At the HSE06 level, W2Nb2Sc3CsO16 [No. 13] shows a calculated band gap of 4.9 eV.